A Pd substitutional in elemental silicon (charge +1, spin 1/2, about C3v symmetry, nucleus: Pd with 4 Si at 2.38 to 2.40 Å, part of the defect, 2.4 Å from the atom with the most spin) was studied in r2SCAN on HSE06 geometries (remark: transition-metal guests' couplings missed their lab check; the orbital term is left out, and may be large), where its dipolar ¹⁰⁵Pd hyperfine coupling constant T (A∥ = A_iso + 2T) equals -22.2 MHz.